DFT results

Formula  Space group  System  Method  Remark  Result
Ba2CaIrO6  Fm-3m  Pd substituting for Ir, 1 in 4  PBE  not the ground state  a 8.466 Å; average bond length at the dopant site (6 nearest neighbors) 2.007 Å; ΔV_atom/V_atom -0.041 %
TaWN2  Pmm2, no. 25  Hf atom occupying a Ta lattice site, 1/8 substitution  PBEsol  -  a 2.861 Å; b 2.897 Å; length of lattice vector c 5.009 Å; average bond length at the dopant site (6 nearest neighbors) 2.232 Å; ΔV_atom/V_atom 0.468 %
CuS2  Pa-3  Te substituting for S, 12.5% Te  PBE  -  a 5.954 Å; avg. dopant–NN distance 2.402 Å; ΔV_atom/V_atom 6.968 %
caesium calcium bromide  P63/mmc, no. 194  -  r2SCAN  -  a 7.848 Å; length of lattice vector c 7.121 Å